Calculated properties

r2SCAN meta-GGA predicts that Zn<sub>3</sub>Ge<sub>3</sub>N<sub>4</sub> (space group P1) has a volume of 12.8 Å³/atom.
r2SCAN+U+rVV10 predicts that PdTiO<sub>2</sub> (space group Pmma) has an energy of formation of -2.37 eV/atom.
r2SCAN+rVV10 gives the La<sub>2</sub>Th<sub>3</sub>(110) surface (space group I4/mmm) a work function of 3.16 eV.
r2SCAN meta-GGA gives Nb<sub>4</sub>P<sub>3</sub> (space group I-43d) a shear modulus of 77 GPa and a Young's modulus of 205 GPa.
r2SCAN meta-GGA gives Zn<sub>2</sub>Ga<sub>2</sub>O<sub>5</sub> (space group C2/m) a computed band gap of 1.50 eV.
r2SCAN+rVV10 predicts that Mg<sub>2</sub>Ti<sub>2</sub>Se<sub>5</sub> (space group P2<sub>1</sub>/m) has a volume of 21.0 Å³/atom.
r2SCAN+U predicts that BaCoInO<sub>4</sub> (space group Pc) has an energy of formation of -1.97 eV/atom.
HSE06 hybrid DFT gives ScBrCl (space group P6<sub>3</sub>mc) a computed band gap of 0.82 eV.
r2SCAN meta-GGA gives CaCo<sub>2</sub>P<sub>2</sub> (space group P-3m1) an energy of formation of -0.76 eV/atom.
a photovoltaic cell's simulation (drift-diffusion, with HSE06's gap and AMSET on r2SCAN's bands) gives HgZn<sub>2</sub>In<sub>4</sub>Se<sub>9</sub> (space group P1) a cell efficiency in sunlight of 18.5 %, a fill factor in sunlight of 81 %, a short-circuit current per watt in sunlight of 243 mA/W and an open-circuit voltage in sunlight of 0.94 V.
r2SCAN meta-GGA predicts that Cu<sub>2</sub>ScGaS<sub>4</sub> (space group I-4) has a shear modulus of 23 GPa and a Young's modulus of 63 GPa.
r2SCAN meta-GGA predicts that Ba5Ir2O10 (space group C2221) has a density of 7.37 g/cm³, an energy above competing phases of 6 meV/atom and a cohesive energy of 5.30 eV/atom.
r2SCAN+rVV10 gives Au<sub>3</sub>F<sub>8</sub> (space group P2<sub>1</sub>/c) a bulk modulus of 33 GPa.
r2SCAN+rVV10 predicts that CoAl<sub>2</sub>Se<sub>4</sub> (space group I-42m) has a net moment of 0.00 μB/atom.
r2SCAN+rVV10 predicts that Mn<sub>6</sub>As<sub>2</sub>Te<sub>3</sub> (space group Cmme) has a net moment of 0.00 μB/atom.
HSE06+D3 gives ordered GeSe<sub>0.8</sub>S<sub>0.2</sub> (space group Cmcm) a computed band gap of 0.08 eV.
r2SCAN meta-GGA predicts that Sc<sub>2</sub>MoN<sub>4</sub> (space group Imma) has an energy of formation of -1.35 eV/atom.
r2SCAN meta-GGA gives K<sub>2</sub>PdH<sub>4</sub> (space group I4/mmm) a computed band gap of 3.04 eV.
r2SCAN meta-GGA gives the LiMn<sub>2</sub>Ga(331) surface (space group F-43m) a surface energy of 1.41 J/m2.
r2SCAN meta-GGA gives Ba<sub>3</sub>Sn<sub>3</sub>N<sub>4</sub> (space group C2/m) an energy of formation of -0.47 eV/atom.
r2SCAN meta-GGA gives LiSc2VN4 (space group C2/m) (no spin) a volume of 11.6 Å³/atom.
r2SCAN+DMFT at 600 K with a fixed double counting, paramagnetic predicts that Li<sub>2</sub>Co<sub>2</sub>Rh<sub>2</sub>Ga<sub>5</sub> (space group Cmcm) (double counting: fixed, bands: r2scan, kelvin: 600) has a paramagnet's gap by DMFT of 0.0 eV, a paramagnet's largest lasting local moment along one axis by DMFT of 0.73 μB and a largest instantaneous local moment along one axis by DMFT of 1.56 μB.
r2SCAN meta-GGA gives Bi<sub>2</sub>ZnTiO<sub>6</sub> (bismuth zinc titanate) (space group R3) a volume of 12.8 Å³/atom.
r2SCAN meta-GGA predicts that MoRh<sub>2</sub>Cu (space group P6<sub>3</sub>/mmc) has a volume of 13.8 Å³/atom.